Computed values

r²SCAN run on perovskite CrInO₃ (remark: not the ground state) finished: net spin moment = 0.60 μB/atom
HSE run on Mg₃Ca₄ (No. 148), neutral Ca-on-Mg antisite, 28-atom supercell finished: density of states within about 0.4 eV of the Fermi energy = 0.740 states/eV per atom
HSE run on W2Te3S (Cm) (remark: doubtful: it includes the strain energy of another functional's geometry) finished: heat of formation = -0.28 eV atom⁻¹
GGA-PBEsol run on In₆As₅Sb (No. 5), Pb on the In site (next to 4 As), substituted fraction x = 1/24 finished: computed E_gap (HOMO-LUMO) = 0.000 eV
GGA-PBEsol run on Ti₂Sr₂AsSbOF₂ (No. 107), (100) facet, 8.1 Å slab finished: EA = 2.57 eV
GGA-PBEsol run on Ni₃Pt₂Co₂ (No. 160) finished: heat of formation = 0.03 eV atom⁻¹
OFR2 run on Rh₅Ti₂Si (No. 55) finished: density of states within about 0.4 eV of the Fermi energy = 0.413 states/eV per atom
DFT-LDA run on AgIn4 (I4/mmm), neutral C interstitial, 25-atom cell (remark: doubtful) finished: density of states within about 0.4 eV of the Fermi energy = 0.389 states/eV per atom
PET-OMAD-S (machine-learned potential) run on NbTa₄Ti₃C₄ (No. 156), neutral Ta self-interstitial, 48 atoms per supercell, pure elements as reference finished: energy of formation = 4.29 eV
HSE run on HgZn3S3Se (R3m), (11-20) surface, 3.9 Å film finished: average nearest-neighbor distance ⟨dNN⟩ = 2.305 Å, geometric slab thickness excluding atomic radii = 2.558 Å, closest atom–atom distance = 2.257 Å
MACE-MPA-0 (machine-learned potential) run on RuCo3CuAl3 (P4mm), neutral Al vacancy (next to 9 Al, 1 Co and 4 Ru), 32-atom cell, from the pure elements finished: energy of formation = 2.39 eV
r2SCAN0 run on Ca2ZnCdAs2 (P2/m) finished: computed Eg = 1.79 eV